HISS run on Sb-for-Si substitution at a Si dangling bond with three N back-bonds near the interface of Si3N4 on polar Al0.25Ga0.75N surfaces, 5.1 Å inside the a-Si3N4 layer, measured from interface 2 with the N-face (000-1) of Al0.25Ga0.75N (remark: one site in one model; the same calculation in HSE06 missed its lab check) finished: thermodynamic charge transition level ε(-1/-2) referenced to the Al0.25Ga0.75N valence band maximum = 4.13 eV
HSE06 run on an O vacancy with added F near the interface of SiO2 on the polar faces of Al0.25Ga0.75N, 1.0 Å into the amorphous SiO2 from interface 1, the metal face, (0001), of Al0.25Ga0.75N against SiO2 (remark: one site in one model; this method missed its lab check) finished: thermodynamic charge transition level ε(+1/-1) referenced to the Al0.25Ga0.75N valence band maximum = 3.52 eV
HSE06 run on an N vacancy near the interface of Al2O3 on Al0.25Ga0.75N(0001), 3.5 Å into the Al0.25Ga0.75N from interface 2, the N face, (000-1), of Al0.25Ga0.75N against Al2O3, at a site bonded to 4 Ga (remark: one site in one model; a metastable level; not converged with the cell's size; this method missed its lab check) finished: thermodynamic charge transition level ε(+3/+2) referenced to the Al0.25Ga0.75N valence band maximum = 1.23 eV, energy from the +3/+2 defect transition level up to the Al0.25Ga0.75N CBM = 2.49 eV, trap energy ET − EV for the +3/+2 transition, with respect to the a-Al2O3 valence band = 2.27 eV, EC − Et (+3/+2, a-Al2O3) = 3.17 eV